Simulation summary

| Compound | Space group | System | Functional | Remark | Result |
|---|---|---|---|---|---|
| Ca₂Pd₆Sb (001) surface | C2/m | 12.1 Å film | v2-sregTM | - | electron work function 4.59 eV |
| HfZrGa₂ (100) surface | I-4m2 | 9.6 Å film | PBEsol | - | E_surf 2.21 J/m2 |
| Sc₃Co₂Pd (110) surface | P4/mmm | 8.9 Å film | PBEsol | - | near-Fermi-level density of states (DOS, window half-width ≈ 0.2 eV) 0.821 states/eV per atom; largest single-site spin moment (m_max) 0.000 Bohr magnetons |
| Cr2Co3Ni3 | Pmmm | Ag substituting for Ni (next to 6 Co, 4 Cr and 2 Ni), 1 in 12 | r2SCAN+rVV10 | doubtful: it includes the strain energy of another functional's geometry | energy of substitution 1.53 eV |